DFT results

formula, symmetry, case, theory, remark, density of states N(E) averaged over approximately EF ± 0.4 eV [states/eV per atom]
HfMoSi2C4, P3m1, "Fe substituting for Mo, 1 in 4", DFT-PBE, "doubtful: the average over energy may be far from the value at the Fermi level itself, and can even change the other way", 0.277